Calculated properties

crystal, space group, case, theory, result
NiSi₈Ti₅Zr₂, Pm, "neutral missing Zr atom (5-fold site), cell size N_atoms = 32", GAM, DOS near EF (about ±0.4 eV) 0.578 states/eV per atom
Ta3NbC2N2, P-6m2, "neutral C vacancy, 32-atom cell", EV93, DOS near EF (about ±0.4 eV) 0.448 states/eV per atom
CuRhSi₂Zr, I4̄m2, "neutral missing Cu atom, cell size N_atoms = 25", PBEsol, DOS near EF (about ±0.4 eV) 0.482 states/eV per atom
Fe₄RuSi₇, I4/mmm, dopants on nearby sites, r2SCAN, DOS near EF (about ±0.4 eV) 0.353 states/eV per atom; binding energy Eb of the defect pair (negative for attraction) 0.307 eV
As₂C₂MnTi₃, P3m1, "neutral As interstitial, cell size N_atoms = 32", HSE06, DOS near EF (about ±0.4 eV) 0.355 states/eV per atom; spin polarisation of the electronic states near the Fermi level 12.82 %; total magnetic moment per cell 10.51 μB; maximum local spin moment 3.348 μB
hexagonal B₂V, -, "N substituting for B, 1-in-16 replacement", r2SCAN, DOS near EF (about ±0.4 eV) 0.487 states/eV per atom
Co₄NiS₈V, R3m, "neutral Ni antisite on the S site (next to 4 Co), cell size N_atoms = 28", r2SCAN, DOS near EF (about ±0.4 eV) 0.252 states/eV per atom; spin polarisation of the electronic states near the Fermi level -9.02 %; total magnetic moment per cell 5.998 μB; maximum local spin moment 2.181 μB
Ag₂La₃Pt₇, C2/m, -, optPBE-vdW, DOS near EF (about ±0.4 eV) 0.566 states/eV per atom
MgSn₂Y, P4/mmm, -, PBEsol, DOS near EF (about ±0.4 eV) 0.496 states/eV per atom
TaW2Mo8, C2/m, -, r2SCAN, DOS near EF (about ±0.4 eV) 0.505 states/eV per atom
Ga₃HfZn₃, R3̄m, -, HSE06, DOS near EF (about ±0.4 eV) 0.234 states/eV per atom; G_Hill 49.72 GPa; E_Hill 123.9 GPa; C11 177.1 GPa; C12 53.65 GPa; C13 31.45 GPa
Cu₃In₂Pd₃, Pmmm, "Pb substituting for In, 1-in-8 replacement", HSE06, DOS near EF (about ±0.4 eV) 0.277 states/eV per atom